With DFT (r2SCAN), we obtain for an In atom (bonded to 6 O; 3.76 Å from the defect) (the higher in coupling of 2 such) at an O vacancy holding one H (charge +1; as H on metal; the missing O was bonded to 1 In and 3 Zn; nearest metals Zn at 1.9 Å, Zn at 2.3 Å, In at 2.6 Å, Zn at 2.9 Å and Ga at 3.2 Å) in a-InGaZnO4 obtained at a quenching rate of 270 K ps⁻¹ (remark: such values missed their lab check, which had only other elements; a learned potential made the glass; includes a lasting rearrangement of the glass) a quadrupole coupling C_Q of ¹¹⁵In of -99 MHz and a field-gradient asymmetry η of 0.29.
With DFT (r2SCAN), we obtain for an In atom (neighbours O at 2.14, 2.16, 2.16, 2.23 and 2.27 Å; H at 1.92 Å; nearest metal Zn at 3.08 Å; 1.92 Å from the defect) at an O vacancy holding one H (charge -1; as H on metal; the missing O was bonded to 2 In and 2 Zn; nearest metals Zn at 2.0 Å, In at 2.1 Å, In at 2.3 Å, Zn at 2.4 Å and Ga at 2.7 Å) in amorphous In-Ga-Zn-O (In:Ga:Zn = 2:1:2) (remark: such values missed their lab check, which had only other elements; a learned potential made the glass; it may ionize in a larger cell; metals trap two of the electrons, and in HSE06 such forms are almost never as stable as charge +1) a quadrupole coupling C_Q of ¹¹⁵In of 183 MHz and a field-gradient asymmetry η of 0.84.